Calculated properties

| Compound | Space group | Case | Theory | Remark | Result |
|---|---|---|---|---|---|
| monoclinic ZrO2 | P21/c | F on O's site next to F on O's site, charge +1, spin 1/2, on the O site with 3 Zr at a mean 2.09 Å and the O site with 3 Zr at a mean 2.09 Å, about C1 symmetry, nucleus: F with 3 Zr at 2.20 to 2.29 Å and 1 O at 2.49 Å, part of the defect, 2.21 Å from the atom with the most spin | r2SCAN on HSE06 geometries | in a test radical the isotropic part was over 25% off the all-electron value | ¹⁹F isotropic hyperfine interaction A_iso 4.37 MHz; ¹⁹F axial hyperfine parameter (A∥ − a_iso)/2 7.55 MHz |
| product complex for the gas-phase ligand-exchange reaction RhF₆ + Ga(CH₃)₃ → Rh(CH₃)F₅ + Ga(CH₃)₂F | - | S = 3/2 | ωB97X-D3(BJ) | - | gallium–fluorine distance for the bond that the reaction forms 1.76 angstrom; gallium-fluorine bond order from Mayer analysis for the bond that the reaction forms 0.97 |
| GaN | - | complex formed by a N monovacancy and an In atom occupying a Ga lattice site, energetically preferred configuration in each charge state | DD-r2SCAN | not checked against measurements | (+1/0) CTL above the VBM 3.26 eV; pressure coefficient of ε(+1/0) − EV -2 meV/GPa; linear pressure coefficient of E_CBM − ε(+1/0) 40 meV/GPa |
| loss of one H atom from adsorbed RuHCl₃ to the Al/Ru-terminated RuAl(110) surface, leaving RuCl₃* and H* | - | - | harmonic transition-state theory on optB88-vdW//rev-vdW-DF2 | the same calculation in rev-vdW-DF2 missed its lab check on barriers | log10(kf/s⁻¹) at 200 °C 8.6; log10(kf/s⁻¹) at 300 °C 9.4; log10(kf/s⁻¹) at 400 °C 9.9; log₁₀(k_−1/s⁻¹), reverse step, per site with θ = 1 for each reacting adsorbate, T = 300 °C 10.9 |
| bare Ru(0001) | - | band of the bend of CH bonded to two C, Pt and Ru (the 8th highest in wavenumber of 8 such; 2 modes per cell) at the reacting site after the step Pt(MeCp)Me3 → C9H15Pt* + H* (Pt(MeCp)Me3 dissociates at a C-H bond of the ring's methyl), 1.0 nm² cell | DFT (PBEsol) | such values missed their lab check in r2SCAN+rVV10; the product may have lower forms | ω_harm (intensity-weighted mean) 687 cm⁻¹ |
| amorphous gallium zinc oxide with an atomic Ga:Zn ratio of 1:1 | - | 11 O atoms (those within 4 Å of the defect) at interstitial H (charge -1; as H on metal; nearest metals Zn at 1.6 Å, Ga at 1.8 Å, Zn at 2.4 Å, Ga at 3.0 Å and Zn at 3.1 Å) | DFT (r2SCAN) | not checked against measurements; a learned potential made the glass; usually not the lowest form at this charge; without the cell's charged background, about 0.2 eV higher per unit of positive charge | average initial-state O 1s BE shift vs. the same atoms in the defect-free cell -0.27 eV |
| AlN | - | complex formed by a S atom occupying a N lattice site and a Li atom occupying an Al lattice site, charge 0, spin 1/2, about Cs symmetry, nucleus: Li with 3 N at 1.88 to 2.21 Å and 1 S at 2.17 Å, part of the defect, 2.21 Å from the atom with the most spin | hybrid DFT (HSE06) | - | A(⁷Li) principal value (smallest in magnitude) 3.85 MHz; A(⁷Li) principal value (middle in magnitude) -6.07 MHz; largest-magnitude principal value of the ⁷Li hyperfine tensor -6.33 MHz |
| HfSiO₄ | I4₁/amd, #141 | Fe atom occupying a Hf lattice site, charge 0, spin 3, about C1 symmetry, nucleus: O with 1 Si at 1.62 Å, 1 Hf at 2.10 Å and 1 Fe at 2.12 Å, 2.12 Å from the atom with the most spin, mean of 2 alike | hybrid DFT (HSE06) | the ground state is unsure | principal component of A(¹⁷O) with the smallest absolute value -4.64 MHz; ¹⁷O A-tensor eigenvalue of intermediate magnitude -5.71 MHz; ¹⁷O A-tensor eigenvalue of largest magnitude -14.1 MHz; core contribution to the ¹⁷O Fermi contact term 2.26 MHz |
| Ir in place of one Mo atom 1.7 Å below the Si-terminated hexagonal MoSi2(10-11) surface | - | - | BEEF-vdW on rescaled rev-vdW-DF2 geometries | the same calculation in rev-vdW-DF2 missed its lab check on pure metals | Ir_Mo defect formation energy with chemical potentials from solid Ir and solid Mo 0.09 eV; seg. energy (ref. like site at depth 4.6 Å, negative favors this site) -0.54 eV |
| Si vacancy with added 3 H near the interface of Si₃N₄ on Si(001) | - | distance from interface 1 into the Si: 3.8 Å | HISS | one site in one model; the defect moves or rebonds away from this site; includes a wider rearrangement of the stack; the carrier is trapped on other atoms nearby; not checked against measurements | total binding energy with respect to 3 isolated H atoms (positive = stable), with the charge state held at 0 9.01 eV; dissociation energy into 3 free H atoms, Fermi level at midgap of Si 9.01 eV |
| surface obtained by adding 5.6 N atoms per nm² to bare Cu(110) | - | recoil ejection of N from the surface, outward normal impulse on an outermost nitrogen atom bound to the surface via 4 copper neighbors, recoil energy 5.747 eV, one trajectory in a 0.72 nm² simulation cell at 0 K | r2SCAN molecular dynamics | - | N rise (t = 104.04 fs) 3.53 angstrom |
| Ge(100)-p(2×2) (clean, buckled dimers) | - | band of the rock of CH3 bonded to N (mixed with the antisymmetric N-C stretch of CH3 bonded to N; the 4th highest in wavenumber of 4 such; one mode per cell) at the reacting site after the step SiMe3(NMe2) → SiMe3* + NMe2*, simulation cell of 1.3 nm² | DFT (PBEsol) | not checked against measurements; the product may have lower forms | IR intensity per cell with the field normal to the surface 0.1 km/mol |
| α-cristobalite SiO2(101) with 4.9 single silanols per nm² | - | those unreacted O-H bonds that were held in place (4 per cell) around the step Hf-O-H* + InMe3 → Hf-O-InMe2* + CH4 (earlier: HfCl4 binds at O-H and loses Cl as HCl, then H2O replaces the grafted group's Cl with OH, releasing HCl (three times)), 1.6 nm² cell | finite-field PBEsol | not checked against measurements; noisy force constants; the product may have lower forms; each bond is taken as a local mode | total stretching-mode intensity IIR after the reaction step (surface-normal field) 31 km/mol |
| alpha-Al2O3 | R-3c | Si on Al's site next to interstitial H, net spin 0 μB at charge +2 and 1 μB at charge +1 | hybrid DFT (HSE06) | it has rearranged away from the named sites; one charge is never the lowest (negative U); the pair isn't bound at some charges; other motions may carry the capture; one vibration describes it poorly; from an extrapolated curve; such barriers missed their lab check, and real ones can be far lower | hole capture barrier from Marcus theory (initial charge state +1) 0.13 eV |
| F-covered monoclinic ZrO₂(1̄11), 18.0 F atoms/nm² | - | reaction ZrCl* + 3 F* → Zr vacancy + ZrF3Cl(g) at a top Zr atom (originally bonded to 6 F; already out on the surface, 6.4 Å from its lattice site), rebuilt surface structure, A_cell = 1.33 nm² | ωB97M-V//r2SCAN+rVV10 | not checked against measurements; the surface has many rebuilt forms, and lower ones may exist; the surface is metastable, as it has a lower form | etch product desorption energy 2.52 eV |
| single aluminum vacancy near the interface of fully strained Al₀.₂₅Ga₀.₇₅N on (0001)-oriented GaN | - | 3.5 Å inside Al₀.₂₅Ga₀.₇₅N, measured from interface 2 with the N-polar (0001̄) face of GaN, bonded to 4 N | DFT (r2SCAN) | one site in one model; the defect moves or rebonds away from this site; the same calculation in HSE06 missed its lab check | +3/0 trap level above the GaN valence band edge 0.09 eV |
| rutile GeO₂ | P4₂/mnm, #136 | complex formed by an O monovacancy and a S atom occupying an O lattice site, ground-state configuration along the migration path | hybrid DFT (HSE06) | a rival form or path lies close; not checked against measurements | minimum eigenvalue of the elastic dipole tensor P(q = +2), electron chemical potential at the VBM (positive for a defect that expands the host) 18.2 eV; intermediate principal value of the elastic dipole tensor (positive = expansive) for charge state +2, Fermi level at the VBM 23.4 eV; maximum principal elastic dipole, charge +2, EF − E_VBM = 0 (positive for expansion) 31.0 eV |
| monolayer Ga₂Te₃ in the α-In₂Se₃ structure | - | lowest form kept from a search in a 2×2 cell, on the polar form's lattice, space group P1 | r2SCAN+rVV10 | not checked against measurements; the polar form is unstable; only roughly relaxed, and may have returned to the polar or another known form | magnitude of the dipole potential step across it 0.08 V; height difference h between the uppermost and lowermost atomic planes 8.08 angstrom |
| amorphous gallium zinc oxide with an atomic Ga:Zn ratio of 2:1 | - | Ga atom (bonded to 4 O; to 5 O without the defect; 3.49 Å from the defect) at an O vacancy (charge +2; the missing O was bonded to 2 Ga and 1 Zn; nearest metals Zn at 1.8 Å, Ga at 2.1 Å, Ga at 2.6 Å, Zn at 3.0 Å and Ga at 3.3 Å) | HSE06 on r2SCAN geometries | such values missed their lab check; a learned potential made the glass; the sign means little, as η is near 1 | gallium-71 quadrupolar coupling C_Q -16.9 MHz |
| amorphous indium zinc oxide with an atomic In:Zn ratio of 1:5 | - | Zn atom (bonded to 4 O; 3.85 Å from the defect) (the lower in shift of 2 such) at two interstitial H from a split H2 (charge 0; as one H on metal and a hydroxyl; the metals nearest to either H are Zn at 1.6 Å, Zn at 2.4 Å, Zn at 2.5 Å, In at 2.6 Å and In at 2.7 Å) | DFT (r2SCAN) | not checked against measurements; a learned potential made the glass; includes a lasting rearrangement of the glass; with the core hole its sign may differ | ΔEB(Zn 1s, initial state) with respect to the pristine-film Zn average 0.18 eV; Zn 1s binding energy shift in the initial-state approximation, relative to the same atom without the defect 0.03 eV |
| amorphous Ga-Zn oxide (Ga:Zn = 5:1) | - | O atom (of a hydroxyl; neighbours Ga at 1.83 Å (which has 4 O), Ga at 2.06 Å (5 O); H at 0.973 Å; 0.97 Å from the defect) at interstitial H (charge +1; as a hydroxyl; nearest metals Ga at 2.4 Å, Zn at 2.6 Å, Ga at 2.6 Å, Zn at 3.1 Å and Ga at 3.1 Å) | r2SCAN ΔSCF | a learned potential made the glass; includes a lasting rearrangement of the glass; without the cell's charged background, about 0.2 eV higher per unit of positive charge | core-electron binding energy shift ΔCEBE of O 1s from the O mean in the defect-free film 1.44 eV |
| Zn in place of one Ni atom 5.2 Å below the ferromagnetic Ni(100) surface | - | - | rev-vdW-DF2 | - | height h of Zn above the top atoms of the bare surface -5.17 angstrom; Zn displacement from the ideal lattice site 0.02 angstrom; d_min(Zn–Ni) 2.48 angstrom; Zn Bader charge 0.28 e; Δm of the slab -1.6 μ_B; maximum host-atom displacement 0.05 angstrom |
| boundary diffusion of Bi in fcc Ir along the Σ11 (113)[11̄0] symmetric tilt boundary | - | - | DFT (r2SCAN) | this method missed its lab check | excess energy of Bi on a substitutional site over the most favorable Bi configuration there 0.23 eV; energy difference between the substitutional Bi–vacancy pair on Ir sites and the most stable state of Bi there 0.00 eV |
| the gas-phase protolysis W(NH2)3F3 + NH3 → W(NH2)4F2 + HF | - | - | ωB97X-D3(BJ) | - | internuclear separation of the reacting W–F bond in the first reactant 1.90 angstrom; Mayer bond index for the W-F bond that reacts in the first reactant 0.92; net charge on the W atom in reactant 1 by Hirshfeld partitioning 0.80 e; H–N bond length (reacting bond, second reactant) 1.01 angstrom; Mayer bond order of the reacting H-N bond in the second reactant 1.00 |